SOGGA gives CaGa₂Bi₂O₇ (space group R32) a harmonic mean of the directional hole effective masses of 2.793 m_0. optPBE-vdW gives Hf2V3Co (space group R-3m) (remark: without LO-TO splitting) an ω_max(Γ) of 319 cm-1. HSE06 gives CoNi3Al2 (space group P2/m) a theoretical bandgap of 0.00 eV. PBEsol gives BaSrCuO₂Se (space group I4/mmm) a polycrystalline longitudinal sound velocity of 4.505 km s⁻¹, a v_t (polycrystal) of 2.554 km s⁻¹ and a Debye temperature Θ_D from the average sound velocity of 319.8 K. LDA gives AuBO2 (space group C2/c) (remark: doubtful: it relaxed to a cell whose proportions differ from the given one's by over 8%) a frequency of the lowest Γ-point optical mode (negative values denote imaginary frequencies) of 81.39 cm-1. r2SCAN+D3(BJ) predicts that MgGa₂SnO₆ (space group R3) has a static relative permittivity of 12.3. PET-MAD-S 1.6 (machine-learned potential) predicts that CaRh2Sn2 (space group Fmmm) has a volume of 21.8 Å³ per atom. PBEsol gives Nb₄CuSn (space group I422) (remark: without LO-TO splitting) an ω_max(Γ) of 294 cm-1.